{"formula": "Y2RuZn", "sg": "P4/mmm, no. 123", "xc": "DFT-PBEsol", "density of states within about 0.2 eV of the Fermi level [states/eV per atom]": 0.675, "shear modulus (Hill average) [GPa]": 38.14, "Young's modulus (Hill average) [GPa]": 99.68, "elastic constant C11 [GPa]": 152.9, "elastic constant C12 [GPa]": 63.90, "elastic constant C13 [GPa]": 60.54}
{"formula": "SrLaAuS3", "sg": "Cmcm", "xc": "r²SCAN+SOC", "energy of formation [eV/atom]": -1.85}
{"formula": "BaSr4Te5", "sg": "C2/m, no. 12", "xc": "DFT-PBEsol", "mean electronic relative permittivity": 6.241, "long-wavelength refractive index (mean over directions)": 2.498}
{"formula": "Sn5Si7", "sg": "Cm, no. 8", "xc": "PET-OMAD-S (machine-learned potential)", "elastic Debye temperature [K]": 252.5}
{"formula": "W2RuPt", "sg": "P4/mmm", "xc": "DFT (LDA)", "elastic constant C13 [GPa]": 239.9, "elastic constant C33 [GPa]": 577.7, "elastic constant C44 [GPa]": 233.6, "Poisson's ratio (Hill average)": 0.271, "longitudinal speed of sound in a polycrystal [km/s]": 5.643, "transverse speed of sound in a polycrystal [km/s]": 3.163}
{"formula": "Zr3S4Se2", "sg": "P31m, no. 157", "xc": "MACE-MPA-0+D3(BJ) (machine-learned potential)", "volume [Å³/atom]": 22.9}
{"formula": "Y3TaN4", "sg": "Cmmm, no. 65", "xc": "DFT-r2SCAN", "density of states within about 0.2 eV of the Fermi level [states/eV per atom]": 0.210}
{"formula": "Pt2Au", "sg": "I4/mmm, no. 139", "xc": "AM05", "volume [Å³/atom]": 15.5}